Calculations on the asymmetric 14.6° tilt grain boundary about [0001], (5 -9 4 0)/(1 -3 2 0) in hcp Ru with PBEsol (remark: not checked against measurements) yield a grain boundary energy (γgb) of 1.84 J m⁻². With r²SCAN, we obtain for the Σ7 (111) twist grain boundary in fcc Au (remark: this method missed its lab check) a grain boundary energy (γgb) of 0.157 J m⁻² and an interfacial excess volume per unit area of 0.17 Å. Calculations on the Σ27 (115)[1-10] symmetric tilt grain boundary in CsCl-type NiAl with r²SCAN (remark: not checked against measurements) yield a grain boundary energy (γgb) of 1.198 J m⁻² and an interfacial excess volume per unit area of 0.34 Å. With r²SCAN, we obtain for the (012) twin interface in C54-phase TiSi₂ (a < b < c setting) (remark: not checked against measurements) a grain boundary energy (γgb) of 1.389 J m⁻² and an interfacial excess volume per unit area of 0.17 Å. With RPBE, we obtain for the Σ3 (112)[1-10] symmetric tilt grain boundary in L12 Al3Sc (remark: not checked against measurements) a GBE (grain boundary energy) of 0.765 J m⁻². Calculations on the Σ99 (7 7 10)[1-10] symmetric tilt grain boundary in bcc Mo with PBEsol (remark: the same calculation in r2SCAN missed its lab check) yield a GBE (grain boundary energy) of 1.892 J m⁻². Calculations on the Σ7 (111) twist grain boundary in diamond-cubic Si with r²SCAN (remark: not checked against measurements; may depend on the cell's size) yield a GBE (grain boundary energy) of 0.588 J m⁻² and a grain boundary excess volume per unit area of 0.16 Å. With r²SCAN, we obtain for the Σ33 (554)[1-10] symmetric tilt grain boundary in fcc Al (remark: this method missed its lab check) a grain boundary energy (γgb) of 0.452 J m⁻² and an interfacial excess volume per unit area of 0.34 Å.